We ran r2SCAN on Na2TlNbO4 [I-42m] ((001) biaxial strain, ε∥ = -3%, ε⊥ = 0) and found that its mean distance to the nearest neighbour is 2.059 Å, its shortest distance from Na to its first shell of neighbours is 2.246 Å and its longest distance from Na to its first shell of neighbours is 2.246 Å. We ran r2SCAN on ZnN [F-43m] (in the CoN lattice) and found that its mean distance to the nearest neighbour is 1.825 Å and its mean distance from the Zn site to its 4 nearest neighbours is 1.825 Å. We ran r2SCAN on YSi2 [P6/mmm] (+1.6% uniaxial strain along [0001], other dimensions held) and found that its mean distance to the nearest neighbour is 2.606 Å, its shortest distance from Si to its first shell of neighbours is 2.356 Å and its longest distance from Si to its first shell of neighbours is 2.356 Å. When aluminum tantalate [F-43m] (in the GaTaO4 lattice) is calculated with r2SCAN, the mean distance to the nearest neighbour is 1.801 Å and the mean distance from the Al site to its 4 nearest neighbours is 1.789 Å. We ran r2SCAN on CaGaGeH [P3m1] (on the lattice of CaAlGeH) and found that its mean distance to the nearest neighbour is 2.085 Å and its mean distance from the Ga site to its first shell of neighbours is 1.719 Å. We ran PBEsol on Cd4Co [I4/m] (+2.25% biaxial strain in the (001) plane, other dimensions held) and found that its mean distance to the nearest neighbour is 2.656 Å, its shortest distance from Cd to its first shell of neighbours is 2.656 Å and its longest distance from Cd to its first shell of neighbours is 2.656 Å. We ran HSE06 on RbScO2 [I-42d] (in the RbAlO2 lattice) and found that its mean distance to the nearest neighbour is 2.088 Å and its mean distance from the Sc site to its 4 nearest neighbours is 1.918 Å. When AgIrCuAl3 [P2/m] (in the RuIrCuAl3 lattice) is calculated with PBEsol, the mean distance to the nearest neighbour is 2.492 Å and the mean distance from the Ag site to its 10 nearest neighbours is 2.647 Å. We ran HSE06+D3 on 4H-SnS2 [P63mc] (+5.4% shear strain between [0001] and [1-100]) and found that its mean distance to the nearest neighbour is 2.554 Å, its shortest distance from Sn to its first shell of neighbours is 2.553 Å and its longest distance from Sn to its first shell of neighbours is 2.562 Å. We ran HSE06 on germanium [P43212] (shear strain of +1.12% between the [110] and [001] directions) and found that its mean distance to the nearest neighbour is 2.484 Å, its shortest distance from Ge to its first shell of neighbours is 2.481 Å and its longest distance from Ge to its first shell of neighbours is 2.517 Å. When PtPd2Al [P4/mmm] (in the PtPd2In lattice) is calculated with r2SCAN, the mean distance to the nearest neighbour is 2.820 Å and the mean distance from the Al site to its 12 nearest neighbours is 2.831 Å. We ran r2SCAN on Ti4Pt4PbSi3 [I-42m] (in the Ti4Pt4GeSi3 lattice) and found that its mean distance to the nearest neighbour is 2.494 Å and its mean distance from the Pb site to its 4 nearest neighbours is 2.684 Å.